Relaxed structures from a DFT study of Cu(CF3C(O)CC(CF3)O) adsorbed on Al/Cu-terminated η2-CuAl(001) (axes b < c < a)

They can include metastable forms and reference structures, such as a clean host or a free molecule. Learned potentials proposed many of the starting structures, and made any amorphous part.

A slab (Al72C5Cu67F6O2), relaxed in rev-vdW-DF2 with the first 96 atoms held:
152
Lattice="12.7364 0 0 -3.9308 11.6078 0 0 0 30" pbc="T T F"
Al 2.988 1.012 6
Al 9.356 1.012 6
Cu 0.957 2.48 6.026
Cu 7.325 2.48 6.026
Al 1.677 4.881 6
Al 8.045 4.881 6
Cu -0.354 6.35 6.026
Cu 6.015 6.35 6.026
Al 0.367 8.75 6
Al 6.735 8.75 6
Cu -1.664 10.219 6.026
Cu 4.704 10.219 6.026
Al 0.236 0.08 6.053
Al 6.604 0.08 6.053
Al -1.074 3.949 6.053
Al 5.294 3.949 6.053
Al -2.385 7.819 6.053
Al 3.984 7.819 6.053
Cu 3.058 3.192 7.314
Cu 9.426 3.192 7.314
Cu 1.748 7.061 7.314
Cu 8.116 7.061 7.314
Cu 0.438 10.931 7.314
Cu 6.806 10.931 7.314
Cu 5.284 1.789 7.399
Cu 11.652 1.789 7.399
Cu 3.973 5.659 7.399
Cu 10.341 5.659 7.399
Cu 2.663 9.528 7.399
Cu 9.031 9.528 7.399
Al 0.909 2.464 8.638
Al 7.277 2.464 8.638
Al -0.401 6.334 8.638
Al 5.967 6.334 8.638
Al -1.711 10.203 8.638
Al 4.657 10.203 8.638
Al 3.487 1.181 8.86
Al 9.855 1.181 8.86
Al 2.177 5.05 8.86
Al 8.545 5.05 8.86
Al 0.866 8.919 8.86
Al 7.235 8.919 8.86
Al 4.754 3.767 9.083
Al 11.123 3.767 9.083
Al 3.444 7.636 9.083
Al 9.812 7.636 9.083
Al 2.134 11.505 9.083
Al 8.502 11.505 9.083
Cu 1.69 0.572 10.321
Cu 8.059 0.572 10.321
Cu 0.38 4.442 10.321
Cu 6.748 4.442 10.321
Cu -0.93 8.311 10.321
Cu 5.438 8.311 10.321
Cu 2.605 3.039 10.406
Cu 8.974 3.039 10.406
Cu 1.295 6.908 10.406
Cu 7.663 6.908 10.406
Cu -0.015 10.777 10.406
Cu 6.353 10.777 10.406
Al 3.986 1.35 11.72
Al 10.354 1.35 11.72
Al 0.37 2.282 11.668
Al 6.738 2.282 11.668
Cu 4.707 3.75 11.694
Cu 11.075 3.75 11.694
Al 2.676 5.219 11.72
Al 9.044 5.219 11.72
Al -0.941 6.151 11.668
Al 5.427 6.151 11.668
Cu 3.397 7.62 11.694
Cu 9.765 7.62 11.694
Al 1.366 9.088 11.72
Al 7.734 9.088 11.72
Al -2.251 10.02 11.668
Al 4.117 10.02 11.668
Cu 2.086 11.489 11.694
Cu 8.455 11.489 11.694
Cu 1.75 0.593 12.982
Cu 8.119 0.593 12.982
Cu 0.44 4.462 12.982
Cu 6.808 4.462 12.982
Cu -0.87 8.331 12.982
Cu 5.498 8.331 12.982
Cu 2.666 3.059 13.067
Cu 9.034 3.059 13.067
Cu 1.355 6.928 13.067
Cu 7.723 6.928 13.067
Cu 0.045 10.798 13.067
Cu 6.413 10.798 13.067
Al 4.659 3.734 14.305
Al 11.028 3.734 14.305
Al 3.349 7.604 14.305
Al 9.717 7.604 14.305
Al 2.039 11.473 14.305
Al 8.407 11.473 14.305
Al 0.85 2.427 14.547
Al 5.889 6.335 14.543
Al 7.296 2.474 14.616
Al -0.458 6.334 14.567
Al -1.756 10.184 14.599
Al 4.655 10.186 14.598
Al 3.42 1.18 14.7
Al 9.825 1.169 14.735
Al 0.828 8.894 14.686
Al 2.123 5.022 14.781
Al 8.491 5.073 14.754
Al 7.188 8.871 14.793
Cu 5.424 1.828 15.951
Cu 2.82 9.544 15.988
Cu 7.587 0.417 16.101
Cu 11.804 1.838 16.08
Cu 6.317 4.3 16.079
Cu 4.146 5.659 16.109
Cu 10.491 5.714 16.08
Cu 9.166 9.6 16.133
Cu 1.218 0.366 16.232
Cu -0.074 4.272 16.161
Cu 4.944 8.176 16.207
Cu -1.461 8.174 16.259
Cu 3.333 1.164 17.145
Al 10.306 3.496 17.128
Al 2.697 7.348 17.145
Cu 0.713 8.777 17.128
Al 1.398 11.144 17.144
Cu 9.641 1.139 17.22
Al 8.995 7.384 17.16
Al 7.654 11.254 17.189
Al 1.354 2.59 17.305
Cu 2.063 4.944 17.31
Cu 8.365 4.992 17.266
Al 0.028 6.441 17.323
Al 6.358 6.479 17.324
Cu 6.987 8.913 17.315
Al 4.168 3.498 17.398
Al 7.564 2.587 17.549
Al -1.203 10.366 17.558
Al 4.829 10.365 17.616
Cu 5.504 1.544 18.492
O 3.898 10.517 19.169
C 1.563 11.125 19.307
O -0.83 10.702 19.39
C 2.698 10.414 19.67
C 0.286 11.034 19.944
F 3.116 8.096 20.042
C 2.637 9.228 20.649
F 1.391 8.938 21.08
F 3.444 1.198 21.318
C 0.091 11.574 21.371
F 3.412 9.452 21.727
F 5.191 0.091 22.031
F -0.72 10.777 22.092

A slab (Al72C5Cu67F6O2), relaxed in rev-vdW-DF2 with the first 96 atoms held:
152
Lattice="12.7364 0 0 -3.9308 11.6078 0 0 0 30" pbc="T T F"
Al 2.988 1.012 6
Al 9.356 1.012 6
Cu 0.957 2.48 6.026
Cu 7.325 2.48 6.026
Al 1.677 4.881 6
Al 8.045 4.881 6
Cu -0.354 6.35 6.026
Cu 6.015 6.35 6.026
Al 0.367 8.75 6
Al 6.735 8.75 6
Cu -1.664 10.219 6.026
Cu 4.704 10.219 6.026
Al 0.236 0.08 6.053
Al 6.604 0.08 6.053
Al -1.074 3.949 6.053
Al 5.294 3.949 6.053
Al -2.385 7.819 6.053
Al 3.984 7.819 6.053
Cu 3.058 3.192 7.314
Cu 9.426 3.192 7.314
Cu 1.748 7.061 7.314
Cu 8.116 7.061 7.314
Cu 0.438 10.931 7.314
Cu 6.806 10.931 7.314
Cu 5.284 1.789 7.399
Cu 11.652 1.789 7.399
Cu 3.973 5.659 7.399
Cu 10.341 5.659 7.399
Cu 2.663 9.528 7.399
Cu 9.031 9.528 7.399
Al 0.909 2.464 8.638
Al 7.277 2.464 8.638
Al -0.401 6.334 8.638
Al 5.967 6.334 8.638
Al -1.711 10.203 8.638
Al 4.657 10.203 8.638
Al 3.487 1.181 8.86
Al 9.855 1.181 8.86
Al 2.177 5.05 8.86
Al 8.545 5.05 8.86
Al 0.866 8.919 8.86
Al 7.235 8.919 8.86
Al 4.754 3.767 9.083
Al 11.123 3.767 9.083
Al 3.444 7.636 9.083
Al 9.812 7.636 9.083
Al 2.134 11.505 9.083
Al 8.502 11.505 9.083
Cu 1.69 0.572 10.321
Cu 8.059 0.572 10.321
Cu 0.38 4.442 10.321
Cu 6.748 4.442 10.321
Cu -0.93 8.311 10.321
Cu 5.438 8.311 10.321
Cu 2.605 3.039 10.406
Cu 8.974 3.039 10.406
Cu 1.295 6.908 10.406
Cu 7.663 6.908 10.406
Cu -0.015 10.777 10.406
Cu 6.353 10.777 10.406
Al 3.986 1.35 11.72
Al 10.354 1.35 11.72
Al 0.37 2.282 11.668
Al 6.738 2.282 11.668
Cu 4.707 3.75 11.694
Cu 11.075 3.75 11.694
Al 2.676 5.219 11.72
Al 9.044 5.219 11.72
Al -0.941 6.151 11.668
Al 5.427 6.151 11.668
Cu 3.397 7.62 11.694
Cu 9.765 7.62 11.694
Al 1.366 9.088 11.72
Al 7.734 9.088 11.72
Al -2.251 10.02 11.668
Al 4.117 10.02 11.668
Cu 2.086 11.489 11.694
Cu 8.455 11.489 11.694
Cu 1.75 0.593 12.982
Cu 8.119 0.593 12.982
Cu 0.44 4.462 12.982
Cu 6.808 4.462 12.982
Cu -0.87 8.331 12.982
Cu 5.498 8.331 12.982
Cu 2.666 3.059 13.067
Cu 9.034 3.059 13.067
Cu 1.355 6.928 13.067
Cu 7.723 6.928 13.067
Cu 0.045 10.798 13.067
Cu 6.413 10.798 13.067
Al 4.659 3.734 14.305
Al 11.028 3.734 14.305
Al 3.349 7.604 14.305
Al 9.717 7.604 14.305
Al 2.039 11.473 14.305
Al 8.407 11.473 14.305
Al 0.844 2.442 14.533
Al 7.228 2.445 14.547
Al -0.463 6.316 14.545
Al 5.905 6.316 14.534
Al 4.599 10.179 14.548
Al -1.722 10.192 14.599
Al 3.446 1.201 14.736
Al 9.806 1.16 14.755
Al 2.13 5.023 14.761
Al 8.479 5.046 14.775
Al 0.83 8.872 14.767
Al 7.187 8.895 14.752
Cu 9.173 9.604 16.047
Cu 1.264 0.409 16.086
Cu 5.453 1.839 16.073
Cu 11.821 1.802 16.075
Cu -0.076 4.269 16.141
Cu 4.138 5.712 16.072
Cu 10.489 5.71 16.06
Cu -1.386 8.191 16.121
Cu 2.812 9.586 16.085
Cu 7.593 0.402 16.177
Cu 6.298 4.287 16.165
Cu 4.978 8.157 16.172
Cu 3.33 1.142 17.235
Al 4.02 3.506 17.163
Al 10.396 3.495 17.157
Al 2.693 7.384 17.162
Cu 7.119 8.875 17.243
Al 1.322 11.238 17.168
Cu 9.728 1.12 17.253
Al 1.324 2.581 17.303
Al 7.722 2.603 17.311
Cu 2.045 4.974 17.273
Cu 8.416 5 17.287
Al 0.072 6.436 17.287
Al 6.452 6.499 17.28
Al 9.156 7.425 17.344
Cu 0.689 8.887 17.293
Al 5.172 10.367 17.284
Al 7.923 11.305 17.468
Al -1.455 10.401 17.62
Cu -1.386 7.911 18.553
O 8.525 11.467 19.142
C -2.127 10.366 19.574
C -3.347 10.87 19.927
O -0.82 8.564 20.363
C -1.221 9.746 20.493
F 0.776 10.884 20.993
F 7.593 10.045 21.233
C 8.78 10.694 21.323
C -0.441 10.585 21.535
F 2.884 0.143 21.829
F 12.478 0.282 21.908
F -3.171 9.971 22.16
F -0.231 9.909 22.674

A slab (Al72C5Cu67F6O2), relaxed in rev-vdW-DF2 with the first 96 atoms held:
152
Lattice="12.7364 0 0 -3.9308 11.6078 0 0 0 30" pbc="T T F"
Al 2.988 1.012 6
Al 9.356 1.012 6
Cu 0.957 2.48 6.026
Cu 7.325 2.48 6.026
Al 1.677 4.881 6
Al 8.045 4.881 6
Cu -0.354 6.35 6.026
Cu 6.015 6.35 6.026
Al 0.367 8.75 6
Al 6.735 8.75 6
Cu -1.664 10.219 6.026
Cu 4.704 10.219 6.026
Al 0.236 0.08 6.053
Al 6.604 0.08 6.053
Al -1.074 3.949 6.053
Al 5.294 3.949 6.053
Al -2.385 7.819 6.053
Al 3.984 7.819 6.053
Cu 3.058 3.192 7.314
Cu 9.426 3.192 7.314
Cu 1.748 7.061 7.314
Cu 8.116 7.061 7.314
Cu 0.438 10.931 7.314
Cu 6.806 10.931 7.314
Cu 5.284 1.789 7.399
Cu 11.652 1.789 7.399
Cu 3.973 5.659 7.399
Cu 10.341 5.659 7.399
Cu 2.663 9.528 7.399
Cu 9.031 9.528 7.399
Al 0.909 2.464 8.638
Al 7.277 2.464 8.638
Al -0.401 6.334 8.638
Al 5.967 6.334 8.638
Al -1.711 10.203 8.638
Al 4.657 10.203 8.638
Al 3.487 1.181 8.86
Al 9.855 1.181 8.86
Al 2.177 5.05 8.86
Al 8.545 5.05 8.86
Al 0.866 8.919 8.86
Al 7.235 8.919 8.86
Al 4.754 3.767 9.083
Al 11.123 3.767 9.083
Al 3.444 7.636 9.083
Al 9.812 7.636 9.083
Al 2.134 11.505 9.083
Al 8.502 11.505 9.083
Cu 1.69 0.572 10.321
Cu 8.059 0.572 10.321
Cu 0.38 4.442 10.321
Cu 6.748 4.442 10.321
Cu -0.93 8.311 10.321
Cu 5.438 8.311 10.321
Cu 2.605 3.039 10.406
Cu 8.974 3.039 10.406
Cu 1.295 6.908 10.406
Cu 7.663 6.908 10.406
Cu -0.015 10.777 10.406
Cu 6.353 10.777 10.406
Al 3.986 1.35 11.72
Al 10.354 1.35 11.72
Al 0.37 2.282 11.668
Al 6.738 2.282 11.668
Cu 4.707 3.75 11.694
Cu 11.075 3.75 11.694
Al 2.676 5.219 11.72
Al 9.044 5.219 11.72
Al -0.941 6.151 11.668
Al 5.427 6.151 11.668
Cu 3.397 7.62 11.694
Cu 9.765 7.62 11.694
Al 1.366 9.088 11.72
Al 7.734 9.088 11.72
Al -2.251 10.02 11.668
Al 4.117 10.02 11.668
Cu 2.086 11.489 11.694
Cu 8.455 11.489 11.694
Cu 1.75 0.593 12.982
Cu 8.119 0.593 12.982
Cu 0.44 4.462 12.982
Cu 6.808 4.462 12.982
Cu -0.87 8.331 12.982
Cu 5.498 8.331 12.982
Cu 2.666 3.059 13.067
Cu 9.034 3.059 13.067
Cu 1.355 6.928 13.067
Cu 7.723 6.928 13.067
Cu 0.045 10.798 13.067
Cu 6.413 10.798 13.067
Al 4.659 3.734 14.305
Al 11.028 3.734 14.305
Al 3.349 7.604 14.305
Al 9.717 7.604 14.305
Al 2.039 11.473 14.305
Al 8.407 11.473 14.305
Al 0.859 2.426 14.539
Al -1.764 10.198 14.545
Al 4.593 10.194 14.54
Al 7.214 2.442 14.555
Al -0.431 6.325 14.563
Al 5.941 6.303 14.572
Al 8.495 5.003 14.736
Al 7.205 8.93 14.731
Al 3.432 1.164 14.777
Al 9.797 1.163 14.772
Al 2.117 5.027 14.802
Al 0.822 8.909 14.769
Cu 10.465 5.701 16.032
Cu 5.436 1.848 16.096
Cu 11.81 1.84 16.08
Cu -0.062 4.264 16.1
Cu 4.107 5.76 16.066
Cu -1.389 8.166 16.125
Cu 5.062 8.156 16.05
Cu 2.842 9.537 16.097
Cu 9.207 9.585 16.077
Cu 1.231 0.42 16.191
Cu 7.588 0.405 16.179
Cu 6.264 4.306 16.167
Al 10.359 3.509 17.141
Al 3.976 3.571 17.171
Cu 8.371 4.994 17.233
Al 9.023 7.366 17.15
Cu 7.099 8.875 17.231
Al 1.38 11.208 17.159
Al 7.754 11.248 17.168
Cu 3.34 1.143 17.289
Cu 9.692 1.121 17.288
Al 7.68 2.616 17.327
Al 1.356 2.66 17.316
Al -0.243 6.364 17.343
Cu 0.769 8.752 17.274
Al -1.245 10.327 17.314
Al 5.08 10.313 17.313
Cu 1.981 5.157 17.361
Al 6.31 6.457 17.499
Al 3.154 7.529 17.597
Cu 1.192 6.981 19.049
O 5.76 6.301 19.196
C 3.841 7.688 19.552
C 4.917 6.946 19.962
C 2.982 8.422 20.417
F 3.12 10.774 20.421
O 1.733 8.259 20.46
C 3.481 9.682 21.165
F 4.822 9.72 21.297
C 5.209 6.627 21.432
F 5.22 5.287 21.631
F 6.421 7.104 21.798
F 4.288 7.149 22.279
F 2.924 9.809 22.376

A slab (Al72C5Cu67F6O2), relaxed in rev-vdW-DF2 with the first 96 atoms held:
152
Lattice="12.7364 0 0 -3.9308 11.6078 0 0 0 30" pbc="T T F"
Al 2.988 1.012 6
Al 9.356 1.012 6
Cu 0.957 2.48 6.026
Cu 7.325 2.48 6.026
Al 1.677 4.881 6
Al 8.045 4.881 6
Cu -0.354 6.35 6.026
Cu 6.015 6.35 6.026
Al 0.367 8.75 6
Al 6.735 8.75 6
Cu -1.664 10.219 6.026
Cu 4.704 10.219 6.026
Al 0.236 0.08 6.053
Al 6.604 0.08 6.053
Al -1.074 3.949 6.053
Al 5.294 3.949 6.053
Al -2.385 7.819 6.053
Al 3.984 7.819 6.053
Cu 3.058 3.192 7.314
Cu 9.426 3.192 7.314
Cu 1.748 7.061 7.314
Cu 8.116 7.061 7.314
Cu 0.438 10.931 7.314
Cu 6.806 10.931 7.314
Cu 5.284 1.789 7.399
Cu 11.652 1.789 7.399
Cu 3.973 5.659 7.399
Cu 10.341 5.659 7.399
Cu 2.663 9.528 7.399
Cu 9.031 9.528 7.399
Al 0.909 2.464 8.638
Al 7.277 2.464 8.638
Al -0.401 6.334 8.638
Al 5.967 6.334 8.638
Al -1.711 10.203 8.638
Al 4.657 10.203 8.638
Al 3.487 1.181 8.86
Al 9.855 1.181 8.86
Al 2.177 5.05 8.86
Al 8.545 5.05 8.86
Al 0.866 8.919 8.86
Al 7.235 8.919 8.86
Al 4.754 3.767 9.083
Al 11.123 3.767 9.083
Al 3.444 7.636 9.083
Al 9.812 7.636 9.083
Al 2.134 11.505 9.083
Al 8.502 11.505 9.083
Cu 1.69 0.572 10.321
Cu 8.059 0.572 10.321
Cu 0.38 4.442 10.321
Cu 6.748 4.442 10.321
Cu -0.93 8.311 10.321
Cu 5.438 8.311 10.321
Cu 2.605 3.039 10.406
Cu 8.974 3.039 10.406
Cu 1.295 6.908 10.406
Cu 7.663 6.908 10.406
Cu -0.015 10.777 10.406
Cu 6.353 10.777 10.406
Al 3.986 1.35 11.72
Al 10.354 1.35 11.72
Al 0.37 2.282 11.668
Al 6.738 2.282 11.668
Cu 4.707 3.75 11.694
Cu 11.075 3.75 11.694
Al 2.676 5.219 11.72
Al 9.044 5.219 11.72
Al -0.941 6.151 11.668
Al 5.427 6.151 11.668
Cu 3.397 7.62 11.694
Cu 9.765 7.62 11.694
Al 1.366 9.088 11.72
Al 7.734 9.088 11.72
Al -2.251 10.02 11.668
Al 4.117 10.02 11.668
Cu 2.086 11.489 11.694
Cu 8.455 11.489 11.694
Cu 1.75 0.593 12.982
Cu 8.119 0.593 12.982
Cu 0.44 4.462 12.982
Cu 6.808 4.462 12.982
Cu -0.87 8.331 12.982
Cu 5.498 8.331 12.982
Cu 2.666 3.059 13.067
Cu 9.034 3.059 13.067
Cu 1.355 6.928 13.067
Cu 7.723 6.928 13.067
Cu 0.045 10.798 13.067
Cu 6.413 10.798 13.067
Al 4.659 3.734 14.305
Al 11.028 3.734 14.305
Al 3.349 7.604 14.305
Al 9.717 7.604 14.305
Al 2.039 11.473 14.305
Al 8.407 11.473 14.305
Al 0.845 2.443 14.538
Al 5.912 6.335 14.547
Al -1.772 10.18 14.544
Al 7.257 2.443 14.586
Al -0.456 6.31 14.551
Al 4.629 10.209 14.589
Al 9.822 1.166 14.746
Al 7.211 8.914 14.719
Al 3.414 1.169 14.765
Al 2.119 5.02 14.764
Al 8.51 5.03 14.763
Al 0.81 8.899 14.754
Cu 5.423 1.834 16.013
Cu 4.117 5.717 16.023
Cu 2.827 9.535 16.043
Cu 11.812 1.838 16.082
Cu 6.316 4.322 16.052
Cu 10.498 5.709 16.089
Cu 5 8.193 16.09
Cu 9.193 9.588 16.074
Cu 1.228 0.415 16.177
Cu 7.6 0.395 16.169
Cu -0.068 4.288 16.184
Cu -1.385 8.134 16.186
Al 10.345 3.492 17.145
Al 1.411 11.235 17.136
Al 9.012 7.379 17.157
Cu 7.06 8.906 17.209
Al 7.708 11.241 17.175
Cu 3.361 1.12 17.275
Cu 9.685 1.106 17.258
Al 1.401 2.63 17.283
Al 4.12 3.524 17.344
Cu 2.093 5.009 17.282
Cu 8.377 4.991 17.298
Al 0.143 6.495 17.292
Cu 0.767 8.842 17.257
Al -1.252 10.335 17.299
Al 7.657 2.537 17.438
Al 6.322 6.527 17.401
Al 2.923 7.422 17.5
Al 4.949 10.305 17.572
Cu 6.264 4.136 18.576
O 5.613 6.146 19.06
O 3.988 10.197 19.197
C 3.946 7.842 19.295
C 4.992 7.116 19.747
C 3.54 9.121 19.743
F 1.379 10.022 20.235
F 7.007 7.805 20.796
C 2.436 9.354 20.781
C 5.726 7.416 21.046
F 1.976 8.192 21.279
F 5.79 6.31 21.826
F 5.141 8.398 21.766
F 2.894 10.11 21.799
